monoclinic Y(CN₂)F in #11; r²SCAN; electronic contribution to the dielectric constant 3.81; ionic permittivity 6.77; optical refractive index 1.95; Δn 0.543; R (below Eg) 0.104; electronic polarizability αe 7.02 Å³ per formula unit
rhombohedral NaTbS₂ in #166, for T = 600 K; r²SCAN; median group velocity vg of the heat carriers in the most thermally resistive direction 2.0 km/s; median relaxation time of heat-carrying phonons along the lowest-κ direction 13 ps
stannite copper magnesium tin sulfide, for T = 300 K; r²SCAN; cubic-to-harmonic force ratio in percent at classical thermal displacements 22; four-phonon percentage of the total scattering rate of heat-carrying phonons 17; 100 × κC/(κP + κC) 2
YPd2Bi in Fm-3m, electrons; HSE06 with spin–orbit coupling; thermoelectric power at 300 K and a carrier density of 1e+18 cm⁻³ 6 uV/K; thermoelectric power at 300 K and a carrier density of 1e+19 cm⁻³ 5 uV/K; thermoelectric power at 300 K and a carrier density of 1e+20 cm⁻³ 2 uV/K; thermoelectric power at 300 K and a carrier density of 1e+21 cm⁻³ -21 uV/K
tetragonal SrPdGe₃ in #107; r²SCAN; highest phonon energy ħω_max 28 meV
monoclinic BaSrMgSi₂O₇ in #4, for T = 300 K; r²SCAN; wavenumber below which vibrational modes carry 50% of the heat current 48 cm⁻¹; wavenumber below which vibrational modes carry 90% of the heat current 332 cm⁻¹
orthorhombic NaLiSe in #62, valence-band holes; HSE06 with spin–orbit coupling; thermoelectric power at 300 K and a carrier density of 1e+18 cm⁻³ 538 uV/K; thermoelectric power at 300 K and a carrier density of 1e+19 cm⁻³ 344 uV/K; thermoelectric power at 300 K and a carrier density of 1e+20 cm⁻³ 175 uV/K; thermoelectric power at 300 K and a carrier density of 1e+21 cm⁻³ 59 uV/K
monoclinic NdEr₃S₆ in #11; r²SCAN; single-axis rms displacement u_rms (Nd, 298 K) 0.080 Å; single-axis rms displacement u_rms (Er, 298 K) 0.084 Å; single-axis rms displacement u_rms (S, 298 K) 0.085 Å
cubic La₃YO₆ in #206; r²SCAN; mean polar LO phonon energy 66 meV
rhombohedral CuIn₄SbS₈ in #160; r2SCAN with spin–orbit coupling (remark: The undoped crystal's own electrons and holes change the coefficient by 10 μV/K or more up to 10²⁰ per cm³ at 300 K, up to 10²⁰ at 600 K and up to 10²¹ at 900 K, and the second set's often at heavier doping and lower temperature too. Those values, of which some even have their sign reversed, hang on the gap, and on giving electrons and holes the same relaxation time. r2SCAN usually makes a gap too narrow. HSE06 gives these bands a gap of 0.36 eV); ni(300 K) 9.5e+18 per cm³; ni(600 K) 3e+19 per cm³; ni(900 K) 5.6e+19 per cm³
IrAsP in P21/c; r²SCAN; static dielectric constant ε0 22.1
monoclinic BiWSbO₆ in #5; r²SCAN (remark: signs depend on the cell's orientation); piezoelectric modulus d34 -126 pC/N; piezoelectric modulus d36 -10.9 pC/N